Simulation summary

AgBi3Se5 (C2/m)
functional: r2SCAN+rVV10
dE_g/dP: -16.8 meV/GPa
calculated bandgap volume deformation potential α$_{V}$: 0.74 eV
calculated direct band gap deformation potential ∂E$_{g}$,dir/∂ln V: 1.12 eV
bulk modulus B: 44.3 GPa

SnMnAgSe$_{4}$ (Imma)
functional: DFT-r2SCAN
Ag 4d projected DOS at the Fermi level (states/eV per Ag atom): 0.099
Mn 3d projected DOS at the Fermi level (states/eV per Mn atom): 0.47
Sn 5s projected DOS at the Fermi level (states/eV per Sn atom): 0.070
Sn 5p projected DOS at the Fermi level (states/eV per Sn atom): 0.026
Se 4p projected DOS at the Fermi level (states/eV per Se atom): 0.37

GaV$_{4}$MgC$_{2}$ (P$\bar{6}$m2)
functional: DFT-r2SCAN
average atomic basin volume of magnesium from Bader analysis: 7.0 Å^3
average atomic basin volume of vanadium from Bader analysis: 13.0 Å^3
average atomic basin volume of gallium from Bader analysis: 18.0 Å^3
average atomic basin volume of carbon from Bader analysis: 10.9 Å^3

InAgCsBr$_{6}$ (C2)
functional: DFT-HSE06
calculated minimum direct energy gap: 1.28 eV

Ta$_{5}$HfC$_{6}$ (C2/m)
functional: DFT-r2SCAN
elastic constant C$_{11}$: 612 GPa
elastic constant C$_{12}$: 165 GPa
elastic constant C$_{13}$: 195 GPa
elastic constant C$_{22}$: 616 GPa
elastic constant C$_{23}$: 194 GPa
elastic constant C$_{33}$: 584 GPa

Ba$_{6}$As$_{2}$NSe (P2$_{1}$/c)
functional: r2SCAN+rVV10
main component V$_{zz}$ of the EFG tensor at As: -3.40 ×10²¹ V/m²
EFG asymmetry parameter η at the As site: 0.84
magnitude of C$_{Q}$(As): 25.5 MHz
highest ν$_{NQR}$(As): 14.2 MHz
main component V$_{zz}$ of the EFG tensor at N: 0.89 ×10²¹ V/m²
EFG asymmetry parameter η at the N site: 0.55

C$_{8}$N$_{2}$F$_{4}$ (P2$_{1}$2$_{1}$2$_{1}$)
functional: DFT-HSE06
calculated band gap: 4.21 eV

LaY3(BO3)4 (R32)
functional: DFT-r2SCAN
volume: 12.7 Å3/atom

AuAs$_{2}$ (Pnnm)
functional: DFT-r2SCAN
optical dielectric constant (real part, 633 nm): 1.8
imaginary part of the dielectric constant at a wavelength of 633 nm: 24

CuCrHfS4 (P21/m)
functional: DFT-r2SCAN
average Cu Bader charge: 0.58 e
average Cr Bader charge: 1.39 e
average Hf Bader charge: 2.17 e
average S Bader charge: -1.03 e

CaGeF$_{4}$ (Amm2)
functional: DFT-r2SCAN
valence-band separation E$_{v1}$ − E$_{v2}$: 2.59 eV

Au$_{2}$Cu$_{3}$Sr (P6/mmm)
functional: DFT-r2SCAN
imaginary part of the interband dielectric function at 3 eV: 7.3
imaginary part of the interband dielectric function at 5 eV: 3.9